First-principles data

| crystal | symmetry | method | remark | formation energy [eV/atom] |
|---|---|---|---|---|
| orthorhombic Sr2Na2AsPO8 | Amm2 | AM05 | doubtful: it includes the strain energy of another functional's geometry | -2.28 |
| In5As4Sb | R3m | LAK | doubtful: it includes the strain energy of another functional's geometry | -0.40 |
| rhombohedral K2BaMo2O8 | R-3m | WC | doubtful: it includes the strain energy of another functional's geometry | -2.35 |
| CrCo2 | Fmmm | RPA@PBEsol | doubtful: it includes the strain energy of another functional's geometry | 0.16 |
| trigonal TaNb3V2C3 | P3m1 | r2SCAN | - | -0.58 |
| orthorhombic Ta6NiPt3 | Amm2 | r2SCAN | - | -0.44 |
| trigonal ZrSnTe4 | P3m1 | r2SCAN+rVV10 | doubtful: it includes the strain energy of another functional's geometry | -0.59 |
| trigonal Ba3Zr2SnO9 | P-3m1 | HSE06 | doubtful: it includes the strain energy of another functional's geometry | -3.10 |
| orthorhombic Sc2Pd2Zn | Immm | optB88-vdW | doubtful: it includes the strain energy of another functional's geometry | -0.76 |
| HfZrRuN3 | P3m1 | HSE06 | doubtful: it includes the strain energy of another functional's geometry | -1.15 |
| orthorhombic Nb3Pd | Cmmm | LDA | - | -0.19 |
| Zn5SeTe4 | Imm2 | LAK | doubtful: it includes the strain energy of another functional's geometry | -0.65 |
| tetragonal Hf2ZrInC | P4/mmm | SCAN | - | -0.62 |
| monoclinic Cu4Zr2Se3S3 | Cm | AM05 | doubtful: it includes the strain energy of another functional's geometry | -0.78 |
| tetragonal Sr2CaInC | P4/mmm | WC | - | 0.02 |
| Sr2Rh2GeSi | P4mm | PET-OMat-S (machine-learned potential) | - | -0.74 |
| tetragonal Ga2AlBSb4 | I-42m | PBEsol+D3(BJ) | doubtful: it includes the strain energy of another functional's geometry | 0.11 |
| SnGe3C6 | I-4m2 | r2SCAN+rVV10+SOC | - | 0.85 |
| CsCuSe | Cmcm | LDA | - | -0.68 |
| orthorhombic TiNbSi4 | F222 | r2SCAN | - | -0.54 |
| orthorhombic Hf3Ti3MoW2Cu3 | Imm2 | HSE06 | - | 0.06 |
| hexagonal Hf4GaC2Se | P-6m2 | PBEsol+SOC | doubtful: it includes the strain energy of another functional's geometry | -1.03 |
| monoclinic Cd4MgZnSe5Te | Cm | r2SCAN-L | doubtful: it includes the strain energy of another functional's geometry | -0.77 |
| trigonal Ba2Zn3 | P-3m1 | PBEsol+D3(BJ) | - | -0.11 |
| cubic Na3SeO4F | P-43m | r2SCAN | - | -1.81 |
| cubic CaCdCu4 | F-43m | vdW-DF3-opt2 | - | -0.17 |
| trigonal Cd2ZnS2Te | P3m1 | PBEsol | - | -0.48 |
| orthorhombic InAl5Sb6 | C222 | r2SCAN | - | -0.25 |
| tetragonal LuAg2In | I4/mmm | SevenNet-l3i5 (machine-learned potential) | - | -0.35 |
| InGeTe | R-3m | r2SCAN | doubtful: it includes the strain energy of another functional's geometry | -0.28 |
| hexagonal MnAl2Si | P6_3/mmc | HSE06 | - | 0.15 |
| trigonal BeHg2STe2 | P3m1 | HSE06 | doubtful: it includes the strain energy of another functional's geometry | -0.17 |